Computed values

According to r²SCAN+D3(BJ)-ATM, In7GaPAs7 [P1] has a calculated largest energy gap near the Fermi level of 0.261 eV and a calculated highest occupied to lowest unoccupied eigenvalue gap of 0.261 eV.
At the PBEsol+D3(BJ) level, Cu5Si10GeP14 [Cm] shows a calculated largest energy gap near the Fermi level of 0.238 eV and a calculated highest occupied to lowest unoccupied eigenvalue gap of 0.000 eV.
According to hybrid DFT (HSE06), I at the Br position (I_Br) in Cs2SnBr2Cl4 [I4/mmm] (1 in 8) (remark: doubtful) has a calculated largest energy gap near the Fermi level of 2.950 eV.
At the N12 level, Sb substituting for Cd in CdZn4SeTe4 [Cm] (1 in 5) shows a calculated largest energy gap near the Fermi level of 1.075 eV and a calculated highest occupied to lowest unoccupied eigenvalue gap of 0.032 eV.
At the r²SCAN0 level, hexagonal WSi2 shows a calculated largest energy gap near the Fermi level of 1.217 eV and a calculated highest occupied to lowest unoccupied eigenvalue gap of 1.217 eV. In the lab, WSi2 (hexagonal, P6222) shows a band gap of 0.4 eV (film, from temperature dependence of resistivity, resistivity versus temperature).
According to rVV10, Sn at the Al position (Sn_Al) in CuAlSSe [Cc] (1 in 10) (remark: doubtful: the moment doesn't fit the electron count, so bands are partly filled on this k-mesh) has a calculated largest energy gap near the Fermi level of 0.712 eV and a calculated highest occupied to lowest unoccupied eigenvalue gap of 0.000 eV.
At the hybrid DFT (HSE06) level, Ag at the Cu position (Ag_Cu) in BaYCuS3 (barium yttrium copper sulfide) [Cmcm] (1 in 6) shows a calculated largest energy gap near the Fermi level of 2.196 eV and a calculated highest occupied to lowest unoccupied eigenvalue gap of 2.196 eV.
At the HSE06+D3(BJ) level, InGa7Te2Se6 [P1] shows a calculated largest energy gap near the Fermi level of 1.019 eV and a calculated highest occupied to lowest unoccupied eigenvalue gap of 1.019 eV.